First-principles data

HSE06 run on hexagonal Li₂O₂, Cl at the O position finished: (1+/0) defect level above the top of the valence band = 0.98 eV, (1+/0) defect level below the bottom of the conduction band = 3.46 eV, (0/1-) defect level above the top of the valence band = 2.16 eV, (0/1-) defect level below the bottom of the conduction band = 2.28 eV
r2SCAN with HSE06 band edges run on LaV₃O₉ in P2₁/m, Mg at the La position (remark: further charges may be stable) finished: (1+/1-) defect level above the top of the valence band = 1.36 eV, (1+/1-) defect level below the bottom of the conduction band = 2.84 eV
HSE06 run on C₂₀H₄F₁₀O₆ in P2₁/c, vacant C site, 4e (0.33, 0.7, 0.42) finished: (0/1-) defect level above the top of the valence band = 3.77 eV, (0/1-) defect level below the bottom of the conduction band = 0.88 eV
r2SCAN with HSE06 band edges run on La6MoO12 in R-3, Mo on La's site (remark: further charges may be stable) finished: (3+/2+) defect level above the top of the valence band = 2.85 eV, (3+/2+) defect level below the bottom of the conduction band = 0.88 eV, (2+/1+) defect level above the top of the valence band = 3.03 eV, (2+/1+) defect level below the bottom of the conduction band = 0.69 eV
r2SCAN+U run on α-Sr2CrO4 in I4/mmm, (001) surface, ending in O over Sr finished: local moment on the chromium atoms nearest the surface = 1.66 Bohr magnetons
r2SCAN run on ordered CoGa₀.₅Al₀.₅ in Fm3̄m, (110) face, terminated by Co₂GaAl over Co₂GaAl finished: local moment on the cobalt atoms nearest the surface = 1.38 Bohr magnetons
r2SCAN run on YFe₂Al₁₀ in Cmcm, dilute Si impurity (remark: it replaces Al; with a chemical potential of -0.11 eV for the replaced atom) finished: heat of solution with respect to the pure elemental solute = -0.03 eV
r2SCAN with HSE06 band edges run on Ag₂MgSnS₄ in I4̄, Mg-on-Sn antisite, growth conditions giving the lowest defect formation energy (remark: further charges may be stable) finished: midgap formation energy = 1.64 eV
r2SCAN with HSE06 band edges run on corundum-type In₂O₃ in R3̄c, native In interstitial (remark: further charges may be stable) finished: (3+/2+) defect level above the top of the valence band = 2.57 eV, (3+/2+) defect level below the bottom of the conduction band = 0.17 eV, (2+/1+) defect level above the top of the valence band = 2.66 eV, (2+/1+) defect level below the bottom of the conduction band = 0.07 eV, (1+/0) defect level above the top of the valence band = 2.72 eV, (1+/0) defect level below the bottom of the conduction band = 0.02 eV
r2SCAN+rVV10 with HSE06 band edges run on Ba3SnTeS4 in Cmcm, interstitial H, in the growth that favours it most finished: defect formation energy ΔHD,q (q = +1, EF = EV) = 0.22 eV, defect formation energy ΔHD,q (q = -1, EF = EV) = 3.30 eV
r2SCAN run on ZrO₂, Ag hopping between interstitial positions, monoclinic, charge state +2, unpaired electrons: 1 (remark: this method missed its lab check) finished: migration barrier in all three dimensions = 2.67 eV
r2SCAN run on fluorite-type CuAl₂, (110) face, terminated by CuAl₂ over CuAl₂ finished: E_vac − EF = 4.61 eV
r2SCAN run on BaYCuS₃ in Cmcm, (011) face, terminated by Cu over S finished: Cu surface-atom displacement along the outward normal, referenced to the slab center = -0.37 angstrom
r2SCAN+rVV10 with HSE06 band edges run on HgCd2Te2Se in Cmc21, Li on Cd's site finished: (0/1-) defect level above the top of the valence band = 0.03 eV, (0/1-) defect level below the bottom of the conduction band = 0.98 eV
HSE06 run on double perovskite LiLa₂OsO₆, (001) face, terminated by a half-occupied layer of La₂O₂ over 2 O, LiOs, 2 O, La₂O₂ and 2 O, from the bulk band edges finished: ionization potential = 3.88 eV
r2SCAN+rVV10 run on CuZn₂GaTe₄ in I4̄2m, neutral vacant Te site, Te-rich growth conditions finished: energy of formation = 3.02 eV